Simulation summary

LiSrP (#194), (11-20) slab, 4.3 Å film by AM05 => ionization potential 2.09 eV
IrSn (#164) by r2SCAN => density of states within about 0.4 eV of the Fermi level 0.395 states/eV per atom
Zr2TiTe6, Ti_Zr^0 center in a sheet, 27-atom cell, from the pure elements by PBEsol => formation energy 0.56 eV
FeZrAs2 (#129), As_i^0 center, 32-atom cell by r2SCAN => density of states within about 0.4 eV of the Fermi level 0.498 states/eV per atom
CaTi2O4 (#63), Mg_Ti center, 1 in 12 by PBEsol => density of states within about 0.4 eV of the Fermi level 0.387 states/eV per atom
CsInBiH (P3m1), (11-20) surface, 4.8 Å film by AM05 => surface energy 0.29 J/m2
NaBeP (#129), (100) slab, 7.5 Å film by HSE06 => calculated smallest direct gap 1.841 eV
W3Ni2Al3 (P-62m) by r2SCAN => density of states within about 0.4 eV of the Fermi level 0.792 states/eV per atom
Ga3B3NAs5 (#3), N_i^0 center, 24-atom cell by r2SCAN => calculated gap between filled and empty levels 0.000 eV
MgSc2Pd3 (#123) by r2SCAN => volume 17.2 Å³/atom
Sc5Au4In (#123) by r2SCAN => density of states within about 0.4 eV of the Fermi level 0.729 states/eV per atom
Mo2RuAl5 (#123), V_Ru^0 center, 32-atom cell, from the pure elements by TPSS (remark: doubtful: it includes the strain energy of another functional's geometry) => formation energy 0.55 eV
SrIrCoO6 (P312) by PBEsol => calculated band gap 0.00 eV
CrAl3 (P63/mmc), (0001) surface, 4.5 Å film by PBEsol => mean distance to the nearest neighbour 2.643 Å, distance between the film's outermost nuclei 2.517 Å, shortest distance between two atoms 2.643 Å
LaCu3P2 (#12), (100) slab, 6.6 Å film by r2SCAN => density of states within about 0.2 eV of the Fermi level 0.349 states/eV per atom
NbAuAl (#187), (11-20) slab, 10.9 Å film by HSE06 => calculated band gap 0.00 eV
Nb5Te4 (#87) by r2SCAN => density of states within about 0.4 eV of the Fermi level 0.610 states/eV per atom
In2BiTe (#63) by PET-OMat-S (machine-learned potential) => volume 34.4 Å³/atom
Mg2Sc3Ni3 (#193), Co_Ni center, 1 in 12 by PBEsol => density of states within about 0.4 eV of the Fermi level 0.803 states/eV per atom
PtNi2Ge4 (#166) by PET-OMat-S (machine-learned potential) => formation energy -0.30 eV/atom
AlB2N3 (#6), S_N center (site 4 of 6), 1 in 36 by LDA (remark: doubtful: it includes the strain energy of another functional's geometry) => substitution energy 5.10 eV
Ti4ZnN3 (#194) by HISS+SOC => density of states within about 0.4 eV of the Fermi level 0.330 states/eV per atom
CTa2, film with its surfaces parallel to the (11-20) planes, about 8 Å thick by LDA => work function 3.91 eV
Zr2Ni3Sn2 (#160), (11-20) slab, 6.5 Å film by HISS => work function 4.17 eV